When an interstitial manganese atom (Mn$_\text{i}$) in 2H-MoS$_2$ (No. 194) (dopant-favourable growth limit, μ_Mn − μ_Mn(elemental) = -0.84 eV) is calculated with r2SCAN+rVV10 with HSE06 band edges (remark: a lower state may be missing; not checked against measurements), the formation energy in the +2 charge state with the Fermi level at the valence band maximum is -0.14 eV, the formation energy in the +1 charge state with the Fermi level at the valence band maximum is 1.05 eV, the formation energy in the 0 charge state with the Fermi level at the valence band maximum is 2.38 eV, the formation energy in the -1 charge state with the Fermi level at the valence band maximum is 3.91 eV and the formation energy for E$_F$ in the middle of the band gap is 1.33 eV.
When an interstitial copper atom (Cu$_\text{i}$) in hexagonal CdS (dopant-favourable growth limit, μ_Cu − μ_Cu(elemental) = 0 eV) is calculated with r2SCAN+rVV10 with HSE06 band edges + a hydrogenic model with r2SCAN's band mass (remark: a lower state may be missing; not checked against measurements), the formation energy in the 0 charge state with the Fermi level at the valence band maximum is 1.74 eV.